{"formula": "monoclinic HgC4N3H5Cl2", "sg": "P21/m", "xc": "r²SCAN+rVV10", "Hg-site Vzz [×10²¹ V/m²]": 27.4, "Hg quadrupolar asymmetry parameter ηQ": 0.86, "unsigned quadrupole coupling constant (QCC) of Hg [MHz]": 256, "highest zero-field quadrupole resonance frequency of the Hg nuclei [MHz]": 143}
{"formula": "tetragonal MnFeAs", "sg": "P4/nmm", "case": "neutral Fe vacancy (VFe), Fe-rich", "xc": "r²SCAN", "formation energy without structural relaxation [eV]": 0.24}